Calculated properties

r²SCAN run on zircon-type hafnium orthosilicate, hafnium-site titanium next to silicon-site phosphorus, charge -3, C1 symmetry, atom: the defect's P, with 3 O and 1 Si as neighbours finished: single-atom (Einstein) wavenumber (stiffest axis, with all other atoms held) = 657 cm-1, single-atom (Einstein) wavenumber (middle axis, with all other atoms held) = 646 cm-1, single-atom (Einstein) wavenumber (softest axis, with all other atoms held) = 555 cm-1
r²SCAN run on zinc-blende InP in F-43m, Mg on In's site next to O on P's site, charge 0, C3v symmetry, atom: the defect's O, with 1 Mg and 3 In as neighbours finished: single-atom (Einstein) wavenumber (stiffest axis, with all other atoms held) = 329 cm-1, single-atom (Einstein) wavenumber (middle axis, with all other atoms held) = 268 cm-1, single-atom (Einstein) wavenumber (softest axis, with all other atoms held) = 264 cm-1
RPBE at r2SCAN's lattice run on silicon, lithium in an interstitial position next to substitutional zinc, charge 0, nearly C3v symmetry, atom: the defect's Li, with 1 Zn and 9 Si as neighbours finished: single-atom (Einstein) wavenumber (stiffest axis, with all other atoms held, 64-site cell, one k-point) = 422 cm-1
r²SCAN run on CuAu-I ordered InGaAs2, missing indium atom next to indium-site silicon, In and Ga in alternate (001) planes (the real alloy is mostly random), charge -2, Cs symmetry, atom: the defect's Si, with 4 As as neighbours finished: single-atom (Einstein) wavenumber (stiffest axis, with all other atoms held) = 331 cm-1, single-atom (Einstein) wavenumber (middle axis, with all other atoms held) = 312 cm-1, single-atom (Einstein) wavenumber (softest axis, with all other atoms held) = 308 cm-1
r²SCAN run on α-Al2O3 in R-3c, F on O's site, charge -1, C1 symmetry, atom: the defect's F, with 2 Al as neighbours finished: single-atom (Einstein) wavenumber (stiffest axis, with all other atoms held) = 550 cm-1, single-atom (Einstein) wavenumber (middle axis, with all other atoms held) = 399 cm-1, single-atom (Einstein) wavenumber (softest axis, with all other atoms held) = 341 cm-1
r²SCAN run on alpha-quartz germania in P3_121, no. 152, germanium-site phosphorus next to germanium-site aluminum, charge 0, C1 symmetry, atom: the defect's P, with 4 O as neighbours finished: single-atom (Einstein) wavenumber (stiffest axis, with all other atoms held) = 809 cm-1, single-atom (Einstein) wavenumber (middle axis, with all other atoms held) = 713 cm-1, single-atom (Einstein) wavenumber (softest axis, with all other atoms held) = 701 cm-1
PBEsol at r2SCAN's lattice run on 4H-silicon carbide in P6_3mc, no. 186, carbon-site sulfur next to carbon-site sulfur, 4H polytype, charge 0, Cs symmetry, atom: the defect's S, with 4 Si as neighbours finished: single-atom (Einstein) wavenumber (stiffest axis, with all other atoms held) = 401 cm-1
r²SCAN run on gallium(III) nitride, gallium-site scandium next to gallium-site lithium, charge -2, Cs symmetry, atom: the defect's Li, with 4 N as neighbours finished: single-atom (Einstein) wavenumber (stiffest axis, with all other atoms held) = 489 cm-1, single-atom (Einstein) wavenumber (middle axis, with all other atoms held) = 485 cm-1, single-atom (Einstein) wavenumber (softest axis, with all other atoms held) = 452 cm-1
r²SCAN run on monoclinic zirconium dioxide in P2_1/c, no. 14, zirconium-site yttrium next to oxygen-site nitrogen, charge +1, at a 3-fold site of O, C1 symmetry, atom: the defect's N, with 1 O, 2 Zr and 1 Y as neighbours finished: single-atom (Einstein) wavenumber (stiffest axis, with all other atoms held) = 760 cm-1, single-atom (Einstein) wavenumber (middle axis, with all other atoms held) = 566 cm-1, single-atom (Einstein) wavenumber (softest axis, with all other atoms held) = 328 cm-1
r²SCAN run on BN in F-43m, C on N's site next to S on N's site, charge 0, Cs symmetry, atom: the defect's C, with 4 B as neighbours finished: single-atom (Einstein) wavenumber (stiffest axis, with all other atoms held) = 1035 cm-1, single-atom (Einstein) wavenumber (middle axis, with all other atoms held) = 1003 cm-1, single-atom (Einstein) wavenumber (softest axis, with all other atoms held) = 996 cm-1
r²SCAN run on cubic Sc2O3 in Ia-3, F on O's site next to N on O's site, charge -1, C1 symmetry, atom: the defect's N, with 4 Sc as neighbours finished: single-atom (Einstein) wavenumber (stiffest axis, with all other atoms held) = 654 cm-1, single-atom (Einstein) wavenumber (middle axis, with all other atoms held) = 511 cm-1, single-atom (Einstein) wavenumber (softest axis, with all other atoms held) = 471 cm-1
r²SCAN run on bixbyite indium(III) oxide, indium-site titanium next to oxygen-site carbon, charge +1, C1 symmetry, atom: the defect's C, with 1 O, 1 Ti and 2 In as neighbours finished: single-atom (Einstein) wavenumber (stiffest axis, with all other atoms held) = 741 cm-1, single-atom (Einstein) wavenumber (middle axis, with all other atoms held) = 540 cm-1, single-atom (Einstein) wavenumber (softest axis, with all other atoms held) = 449 cm-1
r²SCAN run on 2H-molybdenum disulphide in P6_3/mmc, no. 194, hydrogen in an interstitial position next to sulfur-site fluorine, 2H polytype, at the measured lattice, charge -1, Cs symmetry, atom: the defect's F, with 1 H and 1 Mo as neighbours finished: single-atom (Einstein) wavenumber (stiffest axis, with all other atoms held) = 389 cm-1, single-atom (Einstein) wavenumber (middle axis, with all other atoms held) = 276 cm-1, single-atom (Einstein) wavenumber (softest axis, with all other atoms held) = 182 cm-1
r²SCAN run on germanium, substitutional tin next to substitutional phosphorus, at the measured lattice, charge +1, C3v symmetry, atom: the defect's P, with 3 Ge and 1 Sn as neighbours finished: single-atom (Einstein) wavenumber (stiffest axis, with all other atoms held) = 317 cm-1, single-atom (Einstein) wavenumber (middle axis, with all other atoms held) = 310 cm-1, single-atom (Einstein) wavenumber (softest axis, with all other atoms held) = 310 cm-1
PBEsol at r2SCAN's lattice run on HZO in Pc, no. 7, oxygen-site sulfur, polar orthorhombic phase, Hf and Zr in alternate (001) planes, charge +2, at a 3-fold site of O, C1 symmetry, atom: the defect's S, with 1 O, 2 Hf and 2 Zr as neighbours finished: single-atom (Einstein) wavenumber (stiffest axis, with all other atoms held) = 500 cm-1
RPBE at r2SCAN's lattice run on beta-gallium(III) oxide, oxygen-site phosphorus, charge +1, at a 3-fold site of O, Cs symmetry, atom: the defect's P, with 1 O and 3 Ga as neighbours finished: single-atom (Einstein) wavenumber (stiffest axis, with all other atoms held) = 480 cm-1